Calculated properties

We ran r²SCAN+rVV10 on La3InTe5 (space group Cmcm) and found that its magnetization M is 0.00 μ_B/atom. When Co5LaSi3 (space group Cmcm) is calculated with DFT-r2SCAN, the magnetization M is 0.00 μ_B/atom.